With r²SCAN+rVV10, we obtain for trigonal In2Ca2S5 (P-3m1) a ΔHf of -1.5 eV atom⁻¹. With PBEsol, we obtain for orthorhombic CoYSi2 (Cmcm) a ΔHf of -0.8 eV atom⁻¹. Calculations on ScAl3P4 (P-43m) with r2SCAN yield a ΔHf of -0.8 eV atom⁻¹. With HSEsol, we obtain for tetragonal MgRaI4 (I4_1/a) a ΔHf of -1.6 eV atom⁻¹. Calculations on hexagonal Mo3AlSe3 (P6_3/m) with r2SCAN yield a ΔHf of -0.3 eV atom⁻¹. Calculations on LuCuSn (F-43m) with r2SCAN yield a ΔHf of -0.6 eV atom⁻¹. With r2SCAN, we obtain for Cu3ScO6 (R-3m) a ΔHf of -1.2 eV atom⁻¹. Calculations on rhombohedral BaPtB2O6 (R-3) (non-spin-polarized) with r²SCAN+U yield a ΔHf of -2.3 eV atom⁻¹. With r2SCAN, we obtain for triclinic Lu2B4O12C2 (P-1) a ΔHf of -2.5 eV atom⁻¹. Calculations on rhombohedral V3F8 (R-3) with r²SCAN+U yield a ΔHf of -3.1 eV atom⁻¹. With PBE, we obtain for rhombohedral As5O6F3 (R3) a ΔHf of -1.4 eV atom⁻¹. With r2SCAN, we obtain for rhombohedral ScCd3CsS5 (R3m) a ΔHf of -1.3 eV atom⁻¹. Calculations on cubic Au3Lu3Sb4 (I-43d) with r²SCAN+rVV10 yield a ΔHf of -0.8 eV atom⁻¹. Calculations on WMoSe2S2 (P-6m2) with r²SCAN+rVV10 yield a ΔHf of -0.8 eV atom⁻¹. With r²SCAN+U, we obtain for Ni5F12 (Cmmm) a ΔHf of -2.1 eV atom⁻¹. With r2SCAN, we obtain for rhombohedral Fe6N5 (R-3m) a ΔHf of -0.1 eV atom⁻¹. Calculations on tetragonal IrYGe2Si (I4mm) (non-spin-polarized) with r2SCAN yield a ΔHf of -0.7 eV atom⁻¹. Calculations on tetragonal Pb5Na3 (I-42d) (non-spin-polarized) with r2SCAN yield a ΔHf of -0.2 eV atom⁻¹. Calculations on orthorhombic B3O4F (Pnma) with r2SCAN yield a ΔHf of -2.6 eV atom⁻¹. With r²SCAN+rVV10, we obtain for trigonal RhNaRb2Br6 (P-3m1) a ΔHf of -1.4 eV atom⁻¹. Calculations on hexagonal SnCuLa3S7 (P6_3) with r2SCAN yield a ΔHf of -1.8 eV atom⁻¹. With r2SCAN, we obtain for monoclinic OsCr3B2 (Cm) a ΔHf of -0.3 eV atom⁻¹. Calculations on cubic Sc4O (Pm-3m) with PBE yield a ΔHf of -1.1 eV atom⁻¹. Calculations on tetragonal SnMgSrS4 (I-4) with PBE yield a ΔHf of -1.2 eV atom⁻¹.